Calculated properties

glassy InGaZnO4, Ga atom (bonded to 4 O; 3.99 Å from the defect) at an O vacancy (charge +2; the missing O was bonded to 2 In and 1 Ga; nearest metals In at 2.3 Å, Ga at 2.9 Å, In at 3.0 Å, Ga at 3.7 Å and Ga at 3.8 Å); LAK on r2SCAN geometries (remark: such values missed their lab check; a learned potential made the glass); quadrupole coupling C_Q of ⁷¹Ga -15.5 MHz